[r²SCAN] triclinic In3Ag7 (P-1), neutral vacant silver site (site 4 of 4), 30-atom cell, In-rich: formation energy = 0.42 eV
[r²SCAN] monoclinic SnGe3S2Se2 (Cm), neutral lithium interstitial defect, 32-atom cell, from the pure elements (remark: doubtful: it includes the strain energy of another functional's geometry): formation energy = -0.14 eV
[PET-OMat-S (machine-learned potential)] tetragonal Ni3Pt (I4/mmm), neutral vacant platinum site, 32-atom cell, Ni-rich: formation energy = 1.72 eV
[PET-OMat-S (machine-learned potential)] trigonal W3NbS5Se3 (P3m1), neutral vacant sulfur site (site 2 of 5), 36-atom cell, from the pure elements (remark: doubtful: it includes the strain energy of another functional's geometry): formation energy = 3.29 eV
[GGA-PBEsol] hexagonal Ir3HfB4 (P63/m), neutral hafnium-on-iridium antisite, 32-atom cell, from the pure elements: formation energy = 0.47 eV
[PET-OMAD-S (machine-learned potential)] triclinic Au13Pt2 (P-1), neutral vacant platinum site, 30-atom cell, Au-rich: formation energy = 0.61 eV
[PET-OMat-S (machine-learned potential)] tetragonal CuNiCo2 (I-4m2), neutral vacant cobalt site (site 2 of 2), 32-atom cell, from the pure elements: formation energy = 1.62 eV
[rMS-RPBEl] trigonal PtPdSb2 (P-3m1), neutral palladium-on-antimony antisite, 36-atom cell, from the pure elements (remark: doubtful: it includes the strain energy of another functional's geometry): formation energy = 1.11 eV
[r2SCAN+D4] tetragonal Ga4NPAs2 (P-4m2), neutral nitrogen interstitial, 32-atom cell, from the pure elements: formation energy = 0.29 eV
[HSE] monoclinic Ni4PtIr3Si8 (Pm), neutral vacant silicon site (site 6 of 8), 32-atom cell, from the pure elements (remark: doubtful: it includes the strain energy of another functional's geometry): formation energy = 2.52 eV
[MACE-MPA-0 (machine-learned potential)] orthorhombic In6Ti5 (Immm), neutral vacant titanium site (site 2 of 3), 33-atom cell, Ti-rich: formation energy = -0.58 eV
[HSE] tetragonal Ga2PtZr2 (P4/mbm), neutral vacant platinum site, 30-atom cell, from the pure elements (remark: doubtful: it includes the strain energy of another functional's geometry): formation energy = 4.52 eV
[r²SCAN] monoclinic Al2In2N3As (Pm), neutral vacant aluminum site (site 3 of 4), 32-atom cell, from the pure elements: formation energy = 5.76 eV
[r²SCAN] orthorhombic VWS3Se (Imm2), neutral selenium-on-tungsten antisite, 24-atom cell, from the pure elements (remark: doubtful: it includes the strain energy of another functional's geometry): formation energy = 6.45 eV
[PET-MAD-S 1.6 (machine-learned potential)] Ge2C (P21), neutral Ge vacancy (next to 2 C), 24-atom cell, Ge-rich: formation energy = 1.38 eV
[GGA-PBEsol] tetragonal NiPtNb2 (I4/mmm), neutral niobium-on-nickel antisite, 36-atom cell, from the pure elements: formation energy = 1.23 eV
[LDA] tetragonal Ir2TiCaGe (I-4m2), neutral titanium-on-calcium antisite, 25-atom cell, from the pure elements (remark: doubtful: it includes the strain energy of another functional's geometry): formation energy = 1.60 eV
[r²SCAN] Cd4HgZnTe6 (Cm), neutral Zn-on-Cd antisite (site 2 of 4), 36-atom cell, from the pure elements: formation energy = 0.10 eV
[r2SCAN+D4] monoclinic Al3Ga5P2As6 (Pm), neutral vacant gallium site (site 2 of 5), 32-atom cell, from the pure elements (remark: doubtful): formation energy = 3.84 eV
[HSE06+D3(BJ)] monoclinic VZr2S4Te2 (Cm), neutral lithium interstitial defect, 27-atom cell, from the pure elements (remark: doubtful: it includes the strain energy of another functional's geometry): formation energy = -2.94 eV
[HSE] orthorhombic TiZr2Pb3O9 (Amm2), neutral vacant lead site (site 2 of 2), 30-atom cell, from the pure elements (remark: doubtful: it includes the strain energy of another functional's geometry): formation energy = 5.35 eV
[r2SCAN+D3(BJ)-ATM] monoclinic Au8Pd3 (C2/m), neutral gold interstitial, 33-atom cell, Au-rich (remark: doubtful: it includes the strain energy of another functional's geometry): formation energy = 3.59 eV
[r2SCAN+rVV10] triclinic ScSb3Se4Te2 (P1), neutral vacant antimony site (site 3 of 3), 30-atom cell, from the pure elements (remark: doubtful: it includes the strain energy of another functional's geometry): formation energy = 1.82 eV
[PET-OMAD-S (machine-learned potential)] monoclinic Ta2Hf5C7 (C2/m), neutral vacant carbon site (site 1 of 4), 42-atom cell, from the pure elements: formation energy = 1.41 eV
[r²SCAN] rhombohedral lanthanum gallate (R-3c), neutral vacant gallium site, 30-atom cell, from the pure elements: formation energy = 9.48 eV
[SCAN+rVV10] Ag2CdSnS4 (Pm), neutral Ag vacancy (site 1 of 2), 32-atom cell, from the pure elements (remark: doubtful: it includes the strain energy of another functional's geometry): formation energy = 1.00 eV
[HSE] monoclinic Cu2MgSiS2Se2 (C2), neutral silicon-on-magnesium antisite, 32-atom cell, from the pure elements: formation energy = 4.16 eV
[rVV10] monoclinic Ga8Te4SeS3 (Pm), neutral vacant gallium site (site 7 of 8), 32-atom cell, from the pure elements (remark: doubtful): formation energy = 1.84 eV
[HSE] PtGaGe (F-43m), neutral Ga vacancy, 24-atom cell, from the pure elements (remark: doubtful: it includes the strain energy of another functional's geometry): formation energy = 1.88 eV
[OFR2] tetragonal Ni5PdSe8 (I-4m2), neutral vacant nickel site (4-fold site), 28-atom cell, from the pure elements (remark: doubtful: it includes the strain energy of another functional's geometry): formation energy = 0.65 eV
[r2SCAN+rVV10+SOC] V7Ir (I4/mmm), neutral V-on-Ir antisite, 32-atom cell, V-rich (remark: doubtful: it includes the strain energy of another functional's geometry): formation energy = -0.07 eV
[r²SCAN] monoclinic ZnIrMg (C2/m), neutral iridium-on-magnesium antisite, 36-atom cell, from the pure elements: formation energy = 1.87 eV